Calculated properties

At the r2SCAN+rVV10 level, monoclinic Rb3SrCe2S6 (space group C2/m) shows a Ce–S nearest-neighbor distance of 2.80 Å, a Sr–S nearest-neighbor distance of 2.98 Å and a Rb–S nearest-neighbor distance of 3.25 Å. According to r2SCAN+rVV10, monoclinic RbNa3Ag2Bi2 (space group Pm) has an Ag–Bi nearest-neighbor distance of 2.79 Å, a Na–Bi nearest-neighbor distance of 3.23 Å, a shortest Na–Na bond length of 3.42 Å and a Rb–Ag nearest-neighbor distance of 3.47 Å. According to r2SCAN, Na5VO4F2 (space group Amm2) has a V–O nearest-neighbor distance of 1.72 Å and a Na–F nearest-neighbor distance of 2.19 Å. According to r2SCAN, tetragonal ScNi15Ge4 (space group P4/mmm) has a Ni–Ge nearest-neighbor distance of 2.47 Å, a shortest Ni–Ni bond length of 2.48 Å and a Sc–Ni nearest-neighbor distance of 2.52 Å. At the r2SCAN level, Au2InGa3 (space group P-1) shows a shortest Ga–Ga bond length of 2.44 Å, an Au–Ga nearest-neighbor distance of 2.57 Å and an Au–In nearest-neighbor distance of 2.83 Å. At the r2SCAN level, lithium strontium aluminum fluoride (LiSAF) shows an Al–F nearest-neighbor distance of 1.81 Å, a Li–F nearest-neighbor distance of 2.01 Å and a Sr–F nearest-neighbor distance of 2.43 Å. At the r2SCAN level, Sr2NiCuGe4 (space group Amm2) shows a Ni–Ge nearest-neighbor distance of 2.38 Å, a Cu–Ge nearest-neighbor distance of 2.43 Å and a Sr–Ge nearest-neighbor distance of 3.23 Å. According to r2SCAN, orthorhombic Nb6VRu5 (space group Cmmm) has a Nb–V nearest-neighbor distance of 2.67 Å and a Nb–Ru nearest-neighbor distance of 2.70 Å. At the r2SCAN level, Sc4Pd5Ag (space group P4/mmm) shows a Sc–Pd nearest-neighbor distance of 2.75 Å and a Pd–Ag nearest-neighbor distance of 2.82 Å. At the r2SCAN level, Ca6Si2Sb (space group Immm) shows a shortest Si–Si bond length of 2.37 Å, a Ca–Si nearest-neighbor distance of 3.00 Å and a Ca–Sb nearest-neighbor distance of 3.26 Å. According to r2SCAN, B2 CaCd (space group Pm-3m) has a Ca–Cd nearest-neighbor distance of 3.31 Å. At the r2SCAN level, orthorhombic Ti2RuPt (space group Cmcm) shows a Ti–Pt nearest-neighbor distance of 2.60 Å and a Ti–Ru nearest-neighbor distance of 2.63 Å. According to r2SCAN+U, Ca5Cu2Ir2O12 (space group P1) has an Ir–O nearest-neighbor distance of 1.89 Å, a Cu–O nearest-neighbor distance of 1.94 Å and a Ca–O nearest-neighbor distance of 2.28 Å. According to r2SCAN, orthorhombic CsMgPuF6 (space group Imma) has a Mg–F nearest-neighbor distance of 1.97 Å, a Pu–F nearest-neighbor distance of 2.30 Å and a Cs–F nearest-neighbor distance of 3.05 Å. At the r2SCAN level, orthorhombic HfCrAl4 (space group Pmma) shows a Cr–Al nearest-neighbor distance of 2.38 Å and a Hf–Cr nearest-neighbor distance of 2.71 Å. At the r2SCAN+rVV10 level, Cs3SrCd2Br9 (space group P-3m1) shows a Cd–Br nearest-neighbor distance of 2.73 Å, a Sr–Br nearest-neighbor distance of 2.94 Å and a Cs–Br nearest-neighbor distance of 3.93 Å. According to r2SCAN, monoclinic NiPdGa2 (space group P2_1) has a Ni–Ga nearest-neighbor distance of 2.42 Å and a Pd–Ga nearest-neighbor distance of 2.49 Å. At the r2SCAN level, orthorhombic BaCu7Zn5 (space group Imm2) shows a shortest Zn–Zn bond length of 2.41 Å, a shortest Cu–Cu bond length of 2.47 Å, a Cu–Zn nearest-neighbor distance of 2.53 Å and a Ba–Cu nearest-neighbor distance of 3.20 Å. According to r2SCAN, rhombohedral ZrNi4Al3 (space group R-3m) has a Ni–Al nearest-neighbor distance of 2.33 Å and a Zr–Ni nearest-neighbor distance of 2.72 Å. According to r2SCAN, tetragonal Li2PtCl4 (space group P4/mmm) has a Pt–Cl nearest-neighbor distance of 2.30 Å and a Li–Cl nearest-neighbor distance of 2.91 Å. At the r2SCAN level, monoclinic Na3Ti2VSe6 (space group C2/m) shows a Ti–Se nearest-neighbor distance of 2.56 Å, a V–Se nearest-neighbor distance of 2.63 Å and a Na–Se nearest-neighbor distance of 2.89 Å. According to r2SCAN, tetragonal TiNiPdPt (space group I-4m2) has a Ni–Pd nearest-neighbor distance of 2.66 Å and a Ti–Pt nearest-neighbor distance of 2.66 Å. At the r2SCAN level, rhombohedral potassium isocyanate (space group R3m) shows a C–N nearest-neighbor distance of 1.19 Å, a C–O nearest-neighbor distance of 1.22 Å and a K–N nearest-neighbor distance of 2.79 Å. According to r2SCAN+rVV10, monoclinic C13H18N2O4 (space group Cc) has a H–O nearest-neighbor distance of 0.98 Å, a H–N nearest-neighbor distance of 1.02 Å, a C–H nearest-neighbor distance of 1.08 Å, a C–O nearest-neighbor distance of 1.26 Å, a C–N nearest-neighbor distance of 1.32 Å and a shortest C–C bond length of 1.36 Å. At the r2SCAN+U level, triclinic CsAg2PuBr6 (space group P-1) shows an Ag–Br nearest-neighbor distance of 2.63 Å, a Pu–Br nearest-neighbor distance of 2.89 Å and a Cs–Br nearest-neighbor distance of 3.71 Å. According to r2SCAN, orthorhombic calcium tungsten oxide (space group Cmc2_1) has a W–O nearest-neighbor distance of 1.80 Å and a Ca–O nearest-neighbor distance of 2.32 Å. At the r2SCAN level, orthorhombic Ce2NiPuS5 (space group Cmc2_1) shows a Ni–S nearest-neighbor distance of 2.22 Å, a Pu–S nearest-neighbor distance of 2.71 Å and a Ce–S nearest-neighbor distance of 2.86 Å. At the r2SCAN+U level, monoclinic Fe2O(BO3) (space group Pc) shows a B–O nearest-neighbor distance of 1.36 Å and a Fe–O nearest-neighbor distance of 1.90 Å. According to r2SCAN+rVV10, triclinic LuPSe4 (space group P-1) has a P–Se nearest-neighbor distance of 2.17 Å and a Lu–Se nearest-neighbor distance of 2.78 Å. At the r2SCAN level, orthorhombic Hf6NiRu5 (space group Immm) shows a Hf–Ni nearest-neighbor distance of 2.78 Å and a Hf–Ru nearest-neighbor distance of 2.79 Å. At the r2SCAN level, rhombohedral Cs2CuU3O12 (space group R-3m) shows a Cu–O nearest-neighbor distance of 1.94 Å, a U–O nearest-neighbor distance of 1.94 Å and a Cs–O nearest-neighbor distance of 3.30 Å. At the r2SCAN level, Na2PtF6 (space group P321) shows a Pt–F nearest-neighbor distance of 1.94 Å and a Na–F nearest-neighbor distance of 2.22 Å.